Simulation summary

Compound & Symmetry & Case & Functional & Remark & Phonon frequency f_50 at 50% of the accumulated κ$_{ph}$ [THz] & Λ$_{ph}$ at 50% cumulative κ$_{ph}$ [nm] \\
\hline
3C-SiC & F-43m & Cr on C's site, charge +1, 3 unpaired electrons, Cr relaxed off the site, like an interstitial beside a vacancy, no free-carrier scattering, 1e20 defects/cm³, 300 K, relaxation-time approximation & PBEsol (partly with r²SCAN force constants) + T-matrix and Boltzmann transport & the same calculation in r2SCAN missed its lab check on dopants that give free carriers; the defect's scattering is probably a little low; leaves out scattering by the defect's spin or reorientation; may not be converged in the phonon mesh & 2.0 & 930 \\